DFT results

Q: What does r2SCAN on r2SCAN+rVV10 geometries give for a C atom (bonded to 3 H and C; 1.5 Å above the adsorbate-free surface's top heavy atom) of intact adsorbed Hf(NEtMe)4 on bare bixbyite In2O3(111) (coverage 0.56 per nm²)?
A: The Bader charge of C (ground state) is -0.02 e, the Bader charge of C (with the core hole, counting its charge) is -1.14 e and the adsorbate's gain of Bader electrons with the core hole (which overstates the charge transfer) is 0.14.

Q: What does HSE06 ΔSCF give for an added O atom (bonded to 1 As at 1.79 Å and 1 In at 2.08 Å with an angle of 125°; 1.5 Å into the In0.5Ga0.5As from the interface) at an As dangling bond (backed by one As, one Ga and one In) with O in place of the As (charge 0; 1.5 Å into the In0.5Ga0.5As from the interface) in a stack of As-terminated In0.5Ga0.5As(001) capped with Al2O3 (remark: atoms' shifts narrowly missed their lab check; one small model of the interface; the alloy is an ordered stand-in; includes this model's interface dipole)?
A: The core-level O 1s binding-energy shift (relative to the mean line inside the amorphous Al2O3 without the defect) is -3.12 eV.

Q: What does LDA give for an antiparallel bilayer of MgCl2 in AbC AcB stacking (sites lettered from the bottom, anions in capitals) (remark: not checked against measurements)?
A: The valence band maximum relative to the vacuum above is -8.282 eV and the conduction band minimum relative to the vacuum above is -2.442 eV.

Q: What does PBEsol on HSE06 geometries give for B on Si's site next to Si on Hf's site in HfSiO4 (space group I41/amd) (charge 0, spin 1/2, about C1 symmetry) (remark: a lower, rearranged state exists)?
A: The net spin on all the B atoms is 0.00 electrons, the net spin on all the Hf atoms is -0.01 electrons, the net spin on all the O atoms is 1.00 electrons and the net spin on all the Si atoms is 0.01 electrons.

Q: What does ωB97X-D3(BJ) give for gaseous NiMe2(cod)⁺ (doublet, rearranged, cation of: (1,5-cyclooctadiene)dimethylnickel)?
A: The shortest Ni-C distance is 2.133 Å.

Q: What does HISS give for a near-interface C_Si defect in SiO2/4H-SiC(1-100) (0.3 Å into the amorphous SiO2 from interface 1, at a site bonded to 1 C + 3 O, Fermi level at the VBM of 4H-SiC, against graphite and Si) (remark: one site in one model; involves a charge that breaks a bond of the interface's own; not checked against measurements)?
A: The formation energy (charge -1) is 9.78 eV.

Q: What does r2SCAN+rVV10 give for the etch step *Sn + *OH + HBr(g) → *Sn-Br + H2O(g) (HBr turning OH into H2O; once the site has reacted with 1 HBr) on adsorbate-free rutile SnO2(110) (1.29 nm² cell) (remark: sensitive to the slab's thickness)?
A: The highest occupied level of the slab (before the step, relative to vacuum) is -7.74 eV, the lowest unoccupied level of the slab (before the step, relative to vacuum) is -6.35 eV, the highest occupied level of the slab (after the step, with any gaseous product gone, relative to vacuum) is -8.04 eV and the lowest unoccupied level of the slab (after the step, with any gaseous product gone, relative to vacuum) is -6.72 eV.

Task: estimate the ωB97M-V//ωB97X-D3(BJ) result for the RhF6···HCOOH precursor complex on the gas-phase protolysis pathway to Rh(HCOO)F5 + HF (quartet) (remark: not checked against measurements).
Answer: enthalpy at 298 K relative to the separated reactants -100.5 kJ/mol

Task: estimate the DD-PBE0 on HSE06 geometries result for Si on La's site next to a vacancy of O in hexagonal La2O3 (space group P-3m1) (charge 0, spin 1/2, on the O site with 4 La at a mean 2.39 Å, about Cs symmetry, nucleus: La with 7 O at 2.36 to 2.77 Å, 3.99 Å from the atom with the most spin, mean of 2 alike) (remark: this charge is never the stable one).
Answer: net spin on the atom (in its Voronoi cell) 0.002 electrons

Q: What does rev-vdW-DF2 give for the bond-breaking step Ir(CH2CHCH2)3* → Ir(CH2CHCH2)2(CH2CHCH)* + H* on oxygen-precovered iridium (111), 7.4 O nm⁻² (1.61 nm² cell) (remark: the barrier may be too low, as DFT didn't follow the whole path)?
A: The C-H distance in the transition state (breaking bond) is 1.44 Å, the magnitude of the transition state's imaginary frequency (rigid slab) is 464 cm-1, the net Bader charge on the adsorbate in the transition state is 0.50 e and the zero-point correction to the forward barrier is -0.17 eV.

Q: What does HSE06-D3(BJ)//r2SCAN+rVV10 give for the etch step F(g) → F (on its neighbour Si), with the surface's Si-Si parted (the first reaction of F• near the C-Si back bond of (*Si)2CF2; once the site has reacted with 1 F2; C in place of the reacting Si atom) on dimer-reconstructed Si(100)-(2×1) surface with each dimer atom capped by one F (1.18 nm² cell) (remark: this method missed its lab check on barriers; a barrierless path may exist; a lower path may exist; another bond may react more easily; its electronic state is in doubt; semilocal DFT tends to lower or remove radicals' barriers; the etchant has already bound at the start; the path was followed in a higher electronic state; the saddle may be that of another motion)?
A: The activation barrier (from the start of the path) is 0.79 eV and the transition-state energy (relative to the separated reactants) is -2.25 eV.

Q: What does HSE give for a defect pair of substitutional Cl on the O site and substitutional C on the O site (Cl_O–C_O) in α-Al2O3 (space group R-3c) (charge 0, spin 1/2, about C1 symmetry, nucleus: Al with 5 O at 1.89 to 2.06 Å and 1 C at 1.91 Å, 1.91 Å from the atom with the most spin) (remark: the isotropic part lacks core polarization)?
A: The isotropic ²⁷Al hyperfine coupling a is -16.6 MHz and the axial ²⁷Al hyperfine coupling b (A∥ = a + 2b) is 2.74 MHz.

Q: What does r²SCAN give for wurtzite GaN with P on 2.08% of the anion sites (stress-free, Ga48PN47 cell, single domain) (remark: not checked against measurements)?
A: The elastic constant C11 is 354 GPa, the elastic constant C12 is 129 GPa, the elastic constant C13 is 92 GPa, the elastic constant C33 is 391 GPa and the elastic constant C44 is 96 GPa.

Q: What does r²SCAN give for an O atom (of a hydroxyl; neighbours In at 2.25 Å (which has 6 O), In at 2.29 Å (6 O), In at 2.30 Å (6 O); H at 0.983 Å; 0.98 Å from the defect) at interstitial H (charge +1; as a hydroxyl; nearest metals Zn at 2.4 Å, In at 2.5 Å, In at 2.6 Å, In at 2.7 Å and Zn at 2.8 Å) in amorphous indium-zinc oxide (2:1 In:Zn) (remark: such values missed their lab check; a learned potential made the glass)?
A: The quadrupole coupling C_Q of ¹⁷O is -5.15 MHz and the field-gradient asymmetry η is 0.59.

Q: What does HSE06-D3(BJ)//r2SCAN+rVV10 give for the etch step CF3I(g) → CF3 (on 1 O) + I (on 2 Ga), with the surface's Ga-O formed, and Ga-O and Ga-O parted (CF3I breaking its C-I bond) on bare β-Ga2O3(010) (1.37 nm² cell) (remark: not checked against measurements; its electronic state is in doubt; the surface is metastable, as it has a lower form)?
A: The activation barrier (from the adsorbed state) is 1.81 eV, the transition-state energy (relative to the separated reactants) is 0.86 eV and the reverse barrier is 4.34 eV.

Q: What does LAK on r2SCAN geometries give for an O atom (bonded to 3 In and 1 Ga; 3.05 Å from the defect) at an O vacancy holding one H (charge -1; as H on metal; the missing O was bonded to 2 In and 1 Ga; nearest metals In at 1.9 Å, In at 1.9 Å, Ga at 1.9 Å, In at 3.3 Å and Ga at 3.5 Å) in amorphous indium-gallium oxide (1:2 In:Ga) (remark: such values missed their lab check; a learned potential made the glass; metals trap two of the electrons, and in HSE06 such forms are almost never as stable as charge +1)?
A: The quadrupole coupling C_Q of ¹⁷O is 2.50 MHz.